Simulation summary

formula, symmetry, method, remark, bulk-to-shear modulus ratio, speed of sound (longitudinal) [km/s], transverse sound velocity [km/s], average elastic wave velocity vm [km/s], Debye temperature TD [K], amorphous limit of the lattice thermal conductivity [W/mK]
Au₂PtSb₆, P3̄1m, r2SCAN+rVV10, "metallic, and in good metals electrons carry most of the heat", 2.70, 3.74, 1.86, 2.09, 211, 0.48
As₄Ba₄Ge, P4₂/nmc, r2SCAN+rVV10, -, 1.92, 3.65, 2.03, 2.26, 208, 0.41
Hf₅N₆Zr, C2/m, r2SCAN, "metallic, and in good metals electrons carry most of the heat", 1.69, 6.27, 3.61, 4.01, 526, 1.5
Ca₆Pd₅Sn, Immm, r2SCAN, "metallic, and in good metals electrons carry most of the heat", 3.77, 3.76, 1.66, 1.88, 198, 0.49